DFT results

compound  symmetry  system  method  remark  effective mass of electrons [m_0]  experiment
MgNa4Si2Se6  C2, #5  under uniaxial strain of -1% in the [100] direction  DFT-PBEsol  doubtful  0.73  -
Ca8Bi3PO2  Amm2  -  DFT-PBEsol  -  0.22  -
Be4HgSSe4  R3m, #160  -  DFT-PBEsol  -  0.22  -
Hf2TiSiO8  Cmm2  -3% biaxial strain in the (001) plane  DFT-PBEsol  doubtful  1.65  -
Zn6MnO8  Fm-3m  -  DFT (r2SCAN)  -  1.07  -
Hg3BeS4  P-43m, #215  pressure: 0.5 GPa  rSCAN  -  0.12  -
scheelite-type strontium tungsten oxide  -  under uniaxial strain of -3% in the [110] direction  DFT-PBEsol  doubtful  3.15  -
Pb4CdS3Se2  I4/mmm  -  TASK  -  0.25  -
SrBa3Ge2O6  P-3m1, #164  ε_biax = -1% in the (10-10) plane  rMS-RPBEl  doubtful  1.26  -
Sb4Ta2O11  P-1  +3% biaxial strain in the (001) plane, other dimensions held  AK13  -  1.20  -
Kr  Fm-3m  at 2 GPa  DFT (LDA)  -  0.35  Kr (solid, Fm-3m) at ambient pressure: electron mass = 0.5 m_e (from Wannier series of methyl iodide impurity, impurity absorption spectra)
ordered Al0.5Ga0.5S  Cm, #8  fixed AlGaSe2 cell  DFT (LDA)  -  0.24  -